DFT results

According to DFT (PBEsol), VSb2 (vanadium diantimonide) [I4/mcm, #140] (-2% biaxial strain parallel to (110)) (remark: without LO-TO splitting) has a highest Γ-point phonon frequency of 269 cm-1.